| Compound | Symmetry | Case | Functional | Remark | Surface energy γ [J/m²] |
|---|---|---|---|---|---|
| CaEu (11-20) surface | P-6m2, No. 187 | 5.8 Å thick film | PBE | - | 0.50 |
| NaMoO2 (11-20) surface | R-3m, No. 166 | 5.6 Å thick film | PET-OMAD-S (machine-learned potential) | - | 0.94 |
| ZnSnSb2 (110) surface | I-42d, No. 122 | 4.4 Å thick film | optB88-vdW | doubtful: it includes the strain energy of another functional's geometry | 0.53 |
| HfO2 | Pbca | (001) surface, 15.1 Å film | PBEsol | - | 1.85 |
| InGa2PAs2 | Imm2 | (100) surface, 6.1 Å film | PBEsol | - | 0.72 |
| β-PtI2 (110) surface | - | 10.3 Å thick film | optB88-vdW | - | 0.34 |
| CuNiAl (100) surface | I4mm, No. 107 | 7.4 Å thick film | PBEsol | doubtful: it includes the strain energy of another functional's geometry | 2.15 |
| TiS (11-20) surface | P-6m2, No. 187 | 9.8 Å thick film | PBE | - | 1.65 |